Computed values

According to r2SCAN+rVV10, CPbZr₂ MAX phase has an atomic volume of 18 Å³/atom.
According to r2SCAN+rVV10, the (110) face of monoclinic Cu₂InSe₃ (Cc) has a surface energy γ of 0.6 J/m².
At the r2SCAN level, the (101̄10) face of rhombohedral CN₄Zr₅ (R3̄m) shows a ΔE_H* (r2SCAN) of -0.32 eV, a ΔE_S* (r2SCAN) of -1.82 eV and an E_ads(H) − E_ads(S) (r2SCAN) of 1.51 eV.
At the B3LYP level, Ba7ZnW8O32 (I-4) (no spin) shows a calculated min. direct gap of 5.87 eV and a volumetric mass density of 6.21 g cm⁻³.
According to r2SCAN+rVV10, rhombohedral Ca₃Te₄Y (R3̄m) has a magnetic moment of 0.0 μB/atom.
At the r2SCAN+rVV10 level, the (001) face of orthorhombic Hg₃I₄In (Cmcm) (remark: perhaps lowered by a distortion) shows a surface energy γ of 0.2 J/m².
At the r2SCAN level, the (101̄7) face of rhombohedral Co₃Mg₂Si (R3̄m) shows a work function φ of 4.0 eV.
According to r2SCAN, triclinic Al₁₁Mn₄ (P1̄) has an incompressibility of 93 GPa.
According to r2SCAN, beta-CdP2 (P43212) has a m_h* along the heaviest direction of 1.25 m₀, a splitting between the top two valence bands at the VBM of 0.41 eV, a closest approach in energy of the top valence band to the next lower band around the VBM of 0.13 eV and an abs(E_v↑ − E_v↓) of 0.00 eV.
At the PBEsol level, Bi11NiF36 (C2) shows a calculated min. direct gap of 0.34 eV.
According to r2SCANh, triclinic Ge₇HfO₃₂Sr₁₆ (P1) (spin polarisation off) has an atomic volume of 15 Å³/atom.
According to rev-vdW-DF2, orthorhombic AcRhSr (Pmmn) has an atomic volume of 35 Å³/atom.
According to r2SCAN, the (011) face of orthorhombic CuHfIr (Cmcm) has a surface energy γ of 2.0 J/m².
At the r2SCAN level, tetragonal Co₃Fe₂ (I4/mmm) shows a volumetric mass density of 8.48 g cm⁻³, a decomposition energy (negative if stable) of 0 meV per atom, a cohesive energy of 4.86 eV atom⁻¹ and a DOS at the Fermi level of 0.42 per eV per atom.
At the r2SCAN, against HSE06's band edges level, F in an interstitial position (Fᵢ) in triclinic Hf₇O₁₆Si (P1) shows a donor energy level below the bottom of the conduction band of 4.47 eV, an E_A − E_V of 1.63 eV and a deepest defect energy level (above the VBM or below the CBM, whichever is closer) of 1.63 eV.
At the the study of a defect (r2SCAN+rVV10, against HSE06's band edges) level, As on Se's site in Re3Se4Cl (P-1) shows an energy of formation of the defect with the Fermi energy at the gap centre, in the growth limit that favours it of 0.30 eV.